Simulation summary

According to DFT (r2SCAN), Ba2 Ga3 Pd1 Pt4 (space group P-4m2, no. 115) has a permittivity at 633 nm (ε1) of -2.0 and a permittivity at 633 nm (ε2) of 15.
According to r²SCAN+rVV10 shifted to the HSE06 gap, Rb1 Se1 Te1 U1 (space group R3m, no. 160) has a refractive index at 589 nm (across c) of 1.79 and a refractive index at 589 nm (along c) of 2.22.